hydroxylated m-ZrO2(-111) with 4.5 bridging OH/nm², reaction O-H* + MoO2Cl2 → O-MoO2Cl* + HCl at a full inhibitor layer of trimethoxy(propyl)silane (bound by Si(nPr)(OMe)3 + H* → SiC5H13O2* + CH4O; 2.3 per nm²), less one molecule per cell,, 1.33 nm² cell; r2SCAN+rVV10 (remark: not checked against measurements; an unconfirmed saddle); transition-state energy (relative to the separated reactants) -2.00 eV; activation barrier (from the adsorbed state) 0.51 eV; shift of the transition-state energy by the inhibitor (inhibited less uninhibited surface, each at its best site) 0.17 eV
ScCl3* → ScCl2* + Cl* on Al-precovered Al/Sc-terminated Al3Sc(111) (16.4 Al/nm²), 1.16 nm² cell; harmonic transition-state theory on r2SCAN+rVV10//rev-vdW-DF2 (remark: the same calculation in rev-vdW-DF2 missed its lab check on clean surfaces' barriers; the barrier may be too high, as the path starts above the reactants' lowest state; the surface itself rearranges; the layer rearranges into a lower form than its reference; may be too fast, as any rise to the separated fragments isn't counted); log10 of the reaction probability per collision from the gas (300 °C) 0.0
4H-SiC (11-20) surface with all dangling bonds capped by H, reaction H* + H* → H2(g) (recombinative desorption) at two bonded surface atoms (Si-H and C-H), 1.07 nm² cell; rev-vdW-DF2//r2SCAN+rVV10 (remark: not checked against measurements); reaction energy (to the separated products) 2.86 eV; reaction energy (to the adsorbed products, before desorption) 2.78 eV; desorption energy of the gaseous product 0.08 eV
reaction of H2O with SiF(OH)2(SiH3) in water to give SiF(OH)3 and SiH4, undissociated molecules at 1 mol/L in pure water, no explicit solvent; ωB97M-V/SMD//B3LYP-D4 (remark: checked against only a few measurements); Gibbs energy of reaction at 25 °C -128.0 kJ/mol; electronic energy of reaction -111.8 kJ/mol
clean NiSi(010) surface (indexed in Pnma with b as the shortest axis), surface Si atom (bonded to 4 Ni and Si, and to Cl of the adsorbate; 0.1 Å above the adsorbate-free surface's top heavy atom; one of 3 alike) beside reacted MoCl5 (split into Cl4Mo (on Ni and Si) and Cl (on Si)), coverage 0.89 per nm²; r2SCAN ΔSCF on r2SCAN+rVV10 geometries (remark: its lab check passed, but had no case like this; the thin slab distorts; the surface is metastable, as it has a lower form; other products may be lower); core-level Si 2p3/2 binding energy (from the Fermi level, calibrated to one measured line) 99.82 eV; core-level Si 2p3/2 binding-energy shift (relative to the substrate's own line) 0.25 eV; initial-state part of the Si 2p3/2 shift (relative to the substrate's own line) 0.26 eV; final-state (screening) part of the Si 2p3/2 shift (relative to the substrate's own line) -0.01 eV
gas-phase dissociative electron attachment e⁻ + MoCp(CO) → Mo(CO)⁻ + Cp; CCSD(T)//ωB97X-D3(BJ) (remark: not checked against measurements; some of this molecule's thresholds have a large triples correction; a ground state's spin is unsure); thermochemical threshold energy at 0 K 3.30 eV
metathesis reaction NbI5 + BH3 → NbHI4 + BH2I in the gas phase; collision-limit rate theory on ωB97M-V//ωB97X-D3(BJ) (remark: not checked against measurements; no saddle was found, and the real rate may be far lower; one step's saddle wasn't found in DFT); log10 of an upper bound on the rate constant in cm³ molecule⁻¹ s⁻¹ (100 °C, high-pressure limit) -9.2; log10 of an upper bound on the rate constant in cm³ molecule⁻¹ s⁻¹ (200 °C, high-pressure limit) -9.2; log10 of an upper bound on the rate constant in cm³ molecule⁻¹ s⁻¹ (300 °C, high-pressure limit) -9.1; log10 of an upper bound on the rate constant in cm³ molecule⁻¹ s⁻¹ (400 °C, high-pressure limit) -9.1
Co(CO)3(NO) adsorbed on Ru(0001), with a full layer of H in fcc hollows, coverage 0.99 per nm², intact; r2SCAN+rVV10 (remark: at best metastable, as a reacted form is lower in r2SCAN+rVV10); net Bader charge on the adsorbate -0.02 e; work function change on adsorption -0.07 eV
surface decomposition of CH2C(CH2)NH2* to CH2C(CH2)NH* + H* on the Si termination of CoSi2(111); rev-vdW-DF2 (remark: not checked against measurements); reaction energy (each species adsorbed separately) -0.13 eV
bare Mo(110), Ga atom (in CH3Ga; bonded to C, and to 4 Mo of the surface) of reacted GaMe3 (split into CH3Ga (on Mo) and 2 × CH3 (on Mo)), coverage 0.89 per nm²; r2SCAN+rVV10 (remark: other products may be lower); bond length Ga-C 1.96 Å; shortest bond length Ga-Mo (to the surface) 2.58 Å; longest bond length Ga-Mo (to the surface) 3.09 Å; height above the adsorbate-free surface's top heavy atom 2.0 Å
antipolar orthorhombic (Pbca) ZrO2 with Gd on 12.5% of the cation sites, Ce on 6.25% of the cation sites and compensating vacancies on 3.12% of the O sites, stress-free, one quasi-random Zr26Gd4Ce2O62 cell; GGA-PBEsol (remark: not checked against measurements; the antipolar phase is strongly distorted); shortest edge of the pseudocubic cell 5.115 Å; middle edge of the pseudocubic cell 5.165 Å; longest edge of the pseudocubic cell 5.244 Å
aqueous conversion of [Bi(HO2)2(H2O)4]⁺ (roughly octahedral, singlet, ligand bound by 2 O, protonated at O ×2) to [Bi(HO2)2(H2O)5]⁺ (pentagonal bipyramidal, singlet, ligand bound by 2 O, protonated at O ×2), balanced by liquid water; ligand, in any protonation state: peroxide; ωB97M-V/SMD//B3LYP-D4 with no outer waters (remark: not checked against measurements); standard Gibbs energy change at 25 °C 14.8 kJ/mol